Calculated properties

Calculations on LaAlWO$_{6}$ (P312, #149) with mBEEF (remark: doubtful) yield an orientationally averaged effective hole mass (harmonic average) of 1.656 m0. Calculations on Cu4Hg2SiGeS8 (Pm) (+0.5% uniaxial strain along [100]) with CAM-B3LYP yield a theoretical direct gap E$_{g}$,dir of 4.275 eV.